According to r2SCAN, orthorhombic MnSnBi in Fmmm, no. 69 (-1.5% (010) biaxial strain) has a DOS near EF (about ±0.2 eV) of 0.558 states/eV per atom, a spin polarization near the Fermi level of -31.23 % and a largest on-site spin moment of 3.622 μ_B.
According to LDA (VWN), Rb2AuInI6 in P4/mmm has a DOS near EF (about ±0.2 eV) of 0.118 states/eV per atom.
At the PW91 level, TiS in P63/mmc (+2.25% biaxial strain in the (0001) plane, other dimensions held) shows a DOS near EF (about ±0.2 eV) of 0.663 states/eV per atom and an average vF of 2.704 10⁵ m/s.
According to PBEsol, tetragonal FeMn₂CSn in P4/mmm, no. 123 (+3% axial strain along [100] at fixed cross-section) has a DOS near EF (about ±0.2 eV) of 0.879 states/eV per atom, a spin polarization near the Fermi level of -21.69 % and a largest on-site spin moment of 1.725 μ_B.
At the revPBE level, cubic ScPt in Pm3̄m, no. 221 (in the ScAg lattice) (remark: doubtful) shows a DOS near EF (about ±0.2 eV) of 0.620 states/eV per atom and an average vF of 7.327 10⁵ m/s.
According to r2SCAN, B2 NiMn in Pm-3m (on the lattice of NiTi) has a DOS near EF (about ±0.2 eV) of 0.453 states/eV per atom, an average vF of 4.546 10⁵ m/s, a spin polarization near the Fermi level of -27.02 % and a largest on-site spin moment of 3.919 μ_B.
According to revPBE, tetragonal SbTe₄ in P4/mcc, no. 124 (-1.5% (001) biaxial strain) (remark: doubtful) has a DOS near EF (about ±0.2 eV) of 0.303 states/eV per atom.
At the PBEsol level, cubic TaRu₃ in Pm3̄m, no. 221 shows a DOS near EF (about ±0.2 eV) of 1.095 states/eV per atom and an average vF of 4.921 10⁵ m/s.
At the PBEsol level, orthorhombic IrCo₂Ni in Pmmm, no. 47 (+3.6% shear, axes [010] and [001]) (remark: not the ground state) shows a DOS near EF (about ±0.2 eV) of 1.568 states/eV per atom, an average vF of 2.355 10⁵ m/s, a spin polarization near the Fermi level of -26.54 % and a largest on-site spin moment of 1.571 μ_B.
According to PBE, L12 NbZn3 in Pm-3m has a DOS near EF (about ±0.2 eV) of 0.359 states/eV per atom and an average vF of 5.329 10⁵ m/s.
At the r2SCAN level, A15 V₃Si (+2% (001) biaxial strain, out-of-plane dimension fixed) shows a DOS near EF (about ±0.2 eV) of 1.373 states/eV per atom.
At the rev-vdW-DF2 level, orthorhombic W₂O₅ in Cmmm, no. 65 (-0.5% (001) biaxial strain) shows a DOS near EF (about ±0.2 eV) of 0.262 states/eV per atom, an energy difference ΔE with respect to the unstrained lattice of 1.254 meV atom⁻¹ and an average of the two in-plane principal stresses (tension taken as positive) of -2.678 GPa.